Simulation summary

We ran PET-OMAD-S (machine-learned potential) on rhombohedral sodium strontium rubidium chloride NaSr2RbCl6 (space group R3) (remark: without LO-TO splitting) and found that its highest optical phonon frequency at Γ is 232 cm^-1.
We ran BEEF-vdW on tetragonal intermetallic MgZr4Ag (space group P4/mmm) and found that its formation enthalpy is -0.04 eV atom⁻¹.
When tetragonal Sr4SbBiO (space group I4mm) is calculated with LAK (remark: doubtful: it includes the strain energy of another functional's geometry), the formation enthalpy is -1.65 eV atom⁻¹.
When tetragonal Na2Mg2SbP (space group P4mm) (superlattice period 1 + 1) is calculated with r²SCAN, the directionally averaged hole effective mass (harmonic mean) is 0.495 m₀.
When B1 niobium carbide (+2.25% axial strain in the [111] direction) is calculated with r²SCAN, the frequency of the lowest Γ-point optical mode (negative values denote imaginary frequencies) is 493.6 cm^-1.
We ran LDA on Au2Cu (space group I4/mmm) and found that its average volume per atom is 15.0 Å^3/atom.
We ran PBEsol on cubic rubidium mercury telluride Rb2HgTe (space group Fm-3m) and found that its static relative permittivity is 14.1.
When rhombohedral GaAl3AsSb3 (space group R3m) (+1.5% axial strain in the [1-100] direction) is calculated with LDA (remark: doubtful: the gap is so narrow that the bands may be crossed or inverted), the calculated minimum direct energy gap is 0.066 eV.
We ran HSE06 on Ga4NAs2Sb (space group I-42m) (at 0.5 GPa) and found that its average volume per atom is 20.3 Å^3/atom.
We ran LDA on monoclinic Hf2ZrSSe5 (space group Cm) and found that its directionally averaged hole effective mass (harmonic mean) is 0.257 m₀.
When NaYAs2O7 (space group C2) (+2% uniaxial strain along [100]) is calculated with v2-sregTM, the calculated energy gap is 3.96 eV.
We ran LDA on TaP (space group I41md) (-0.8% biaxial strain in the (001) plane) and found that its strain energy per atom is 2.737 meV/atom and its average of the two in-plane principal stresses (tension taken as positive) is -3.436 GPa.